{"compound": "Ag3NiF6", "space_group": "P21/c", "system": "element: Ag", "method": "r²SCAN+U (U by linear response)", "r2SCAN+U band gap (own U, no V) [eV]": 0.59}
{"compound": "MnV2O3", "space_group": "C2/m", "system": "element: V", "method": "r²SCAN+U (U by linear response)", "r2SCAN+U band gap (own U, no V) [eV]": 3.86}